Computed values

According to r2SCAN meta-GGA, amorphous Ta77Si23 (remark: a learned potential made the glass) has a mass density ρ_m of 14.01 g/cm^3, a mean coordination number of 12.3, a mean bond distance of 2.917 Å and an energy of formation of -0.164 eV per atom. According to r²SCAN+rVV10, amorphous Zn56Ge24In20 oxide (remark: a learned potential made the glass) has a mass density ρ_m of 5.516 g/cm^3, a modulus of elasticity in tension of 86.7 GPa, a mean number of nearest neighbours around a cation of 4.52, a mean bond distance of 1.978 Å and an energy of formation of -1.67 eV per atom.